r²SCAN gives Ba2 Ca1 Mg1 Pb2 (space group P21/c) (superlattice, 2/2 stacking) a Ca–neighbour distance averaged over the 4 closest atoms of 3.250 angstrom and a Mg–neighbour distance averaged over the 4 closest atoms of 3.170 angstrom.